Simulation summary

Within r2SCAN+rVV10, one Ne atom in non-crystalline Sc₂O₃ (at one cell's bottleneck, in a ring of 3 Sc and 3 O atoms, centred 1.8 Å from the nearest atom of the undisturbed glass, closest contact Ne to O 2.15 Å, at the transition state) (remark: a learned potential made the glass) is found to have a Bader charge of Ne of -0.07 e, a largest displacement of an atom of the glass of 0.42 Å and a strain energy of the glass of 1.09 eV.